reaction 3 MoO2Cl2(g) + 4 N2H4(g) → Mo(s) + 2 MoOCl3(g) + 4 H2(g) + 4 N2(g) + 4 H2O(g) by rev-vdW-DF2 (remark: this method missed its lab check, putting depositions too far uphill) => electronic reaction energy -0.17 eV, reaction free energy with each gas at 1 bar (200 °C) -6.05 eV, reaction free energy with each gas at 1 bar (300 °C) -7.02 eV, reaction free energy with each gas at 1 bar (400 °C) -8.02 eV
reaction 5 MoH2Cp2(g) + 3 SiH3CH3(g) → Mo5Si3(s) + 53/5 CpH(g) + 36/5 H2(g) by RPBE//rev-vdW-DF2 (remark: this method missed its lab check, putting depositions too far uphill) => electronic reaction energy -0.74 eV, reaction free energy with each gas at 1 bar (200 °C) -7.57 eV, reaction free energy with each gas at 1 bar (300 °C) -8.94 eV, reaction free energy with each gas at 1 bar (400 °C) -10.29 eV
MoBr4(g) + 4 SiH2I2(g) → MoSi2(s) + 2 SiBr2(g) + 8 HI(g) by RPBE//rev-vdW-DF2 (remark: this method missed its lab check, putting depositions too far uphill) => electronic reaction energy 4.28 eV, reaction free energy with each gas at 1 bar (200 °C) 0.95 eV, reaction free energy with each gas at 1 bar (300 °C) 0.35 eV, reaction free energy with each gas at 1 bar (400 °C) -0.26 eV
reaction WOF4(g) + H2(g) + 4/3 NH3(g) → W(s) + 2/3 N2(g) + H2O(g) + 4 HF(g) by r2SCAN+rVV10//rev-vdW-DF2 (remark: this method missed its lab check, putting depositions too far uphill) => electronic reaction energy 3.41 eV, reaction free energy with each gas at 1 bar (200 °C) 1.86 eV, reaction free energy with each gas at 1 bar (300 °C) 1.53 eV, reaction free energy with each gas at 1 bar (400 °C) 1.20 eV
reaction Zr(CH3O)(MeCp)2(CH3)(g) + 3 Al(C2H5)3(g) → ZrAl3(s) + 2 cyclo[C(CH2)CHCHCHCH](g) + 9 C2H4(g) + CO(g) + 13/2 H2(g) + CH4(g) by rev-vdW-DF2 (remark: this method missed its lab check, putting depositions too far uphill) => electronic reaction energy 13.24 eV, reaction free energy with each gas at 1 bar (200 °C) 1.73 eV, reaction free energy with each gas at 1 bar (300 °C) -0.28 eV, reaction free energy with each gas at 1 bar (400 °C) -2.27 eV
reaction ZrCp2Cl2(g) + 2 SiCl4(g) + 10 H2(g) → ZrSi2(s) + 5 C2H4(g) + 10 HCl(g) by r2SCAN+rVV10//rev-vdW-DF2 (remark: this method missed its lab check, putting depositions too far uphill) => electronic reaction energy 9.69 eV, reaction free energy with each gas at 1 bar (200 °C) 7.81 eV, reaction free energy with each gas at 1 bar (300 °C) 7.29 eV, reaction free energy with each gas at 1 bar (400 °C) 6.79 eV
the reaction Ni(Me-amd)2(g) + Si2H6(g) → NiSi2(s) + 2 CH3NC(CH3)NCH2(g) + 4 H2(g), Me-amd: N,N'-dimethylacetamidinate by rev-vdW-DF2 (remark: this method missed its lab check, putting depositions too far uphill) => electronic reaction energy 0.29 eV, reaction free energy with each gas at 1 bar (200 °C) -2.42 eV, reaction free energy with each gas at 1 bar (300 °C) -2.89 eV, reaction free energy with each gas at 1 bar (400 °C) -3.38 eV
reaction Ir(hfac)(CO)2(g) + 10 O3(g) + 5/2 H2(g) → Ir(s) + 7 CO2(g) + 10 O2(g) + 6 HF(g), hfac: hexafluoroacetylacetonate by optB88-vdW//rev-vdW-DF2 (remark: this method missed its lab check, putting depositions too far uphill) => electronic reaction energy -37.99 eV, reaction free energy with each gas at 1 bar (200 °C) -44.29 eV, reaction free energy with each gas at 1 bar (300 °C) -45.68 eV, reaction free energy with each gas at 1 bar (400 °C) -47.04 eV
reaction 29/2 ZrSi2(s) + Zr(CH3O)(MeCp)2(CH3)(g) → 1/2 ZrO2(s) + 15 ZrSi(s) + 14 SiC(s) + 10 H2(g) by r2SCAN+rVV10//rev-vdW-DF2 (remark: this method missed its lab check, putting depositions too far uphill) => electronic reaction energy -8.97 eV, reaction free energy with each gas at 1 bar (200 °C) -14.75 eV, reaction free energy with each gas at 1 bar (300 °C) -15.51 eV, reaction free energy with each gas at 1 bar (400 °C) -16.28 eV
reaction 0.3617 W(s) + H2O(g) → 0.02128 W17O47(s) + H2(g) by rev-vdW-DF2 (remark: not checked against measurements) => electronic reaction energy -0.67 eV, reaction free energy with each gas at 1 bar (200 °C) -0.65 eV, reaction free energy with each gas at 1 bar (300 °C) -0.61 eV, reaction free energy with each gas at 1 bar (400 °C) -0.58 eV
the reaction Ti(CH3)2Cp2(g) + 10 SiH2Cl2(g) → TiSi(s) + CpH(g) + 2 SiHCl3(g) + 7 SiCl2(g) + 7 CH4(g) by optB88-vdW//rev-vdW-DF2 (remark: this method missed its lab check, putting depositions too far uphill) => electronic reaction energy 2.81 eV, reaction free energy with each gas at 1 bar (200 °C) -0.79 eV, reaction free energy with each gas at 1 bar (300 °C) -1.67 eV, reaction free energy with each gas at 1 bar (400 °C) -2.52 eV
the reaction CoCp2(g) + Si2H6(g) → CoSi2(s) + 5 C2H2(g) + 3 H2(g) by optB88-vdW//rev-vdW-DF2 (remark: this method missed its lab check, putting depositions too far uphill) => electronic reaction energy 8.20 eV, reaction free energy with each gas at 1 bar (200 °C) 3.61 eV, reaction free energy with each gas at 1 bar (300 °C) 2.76 eV, reaction free energy with each gas at 1 bar (400 °C) 1.90 eV
the reaction Ru(cymene)(chd)(g) + 5 CH3CH(CH3)OH(g) → Ru(s) + 5 CH3C(CH3)O(g) + 8 C2H4(g), chd: 1,3-cyclohexadiene, cymene: p-cymene by RPBE//rev-vdW-DF2 (remark: this method missed its lab check, putting depositions too far uphill) => electronic reaction energy 4.01 eV, reaction free energy with each gas at 1 bar (200 °C) -2.96 eV, reaction free energy with each gas at 1 bar (300 °C) -4.24 eV, reaction free energy with each gas at 1 bar (400 °C) -5.50 eV
reaction Ni(EtCp)2(g) + 37/2 O2(g) → Ni(s) + 14 CO2(g) + 9 H2O(g) by optB88-vdW//rev-vdW-DF2 (remark: this method missed its lab check, putting depositions too far uphill) => electronic reaction energy -77.09 eV, reaction free energy with each gas at 1 bar (200 °C) -78.50 eV, reaction free energy with each gas at 1 bar (300 °C) -78.89 eV, reaction free energy with each gas at 1 bar (400 °C) -79.28 eV
reaction 2 Cu(P(CH3)3)(acac)(g) → Cu(s) + Cu(acac)2(g) + 2 P(CH3)3(g), acac: acetylacetonate by optB88-vdW//rev-vdW-DF2 (remark: this method missed its lab check, putting depositions too far uphill) => electronic reaction energy 0.55 eV, reaction free energy with each gas at 1 bar (200 °C) -0.06 eV, reaction free energy with each gas at 1 bar (300 °C) -0.17 eV, reaction free energy with each gas at 1 bar (400 °C) -0.28 eV
the reaction CoCp(CO)2(g) + 1/2 CH3CH(CH3)OH(g) → Co(s) + CpH(g) + 1/2 CH3C(CH3)O(g) + 2 CO(g) by r2SCAN+rVV10//rev-vdW-DF2 (remark: this method missed its lab check, putting depositions too far uphill) => electronic reaction energy 2.11 eV, reaction free energy with each gas at 1 bar (200 °C) 0.48 eV, reaction free energy with each gas at 1 bar (300 °C) 0.18 eV, reaction free energy with each gas at 1 bar (400 °C) -0.12 eV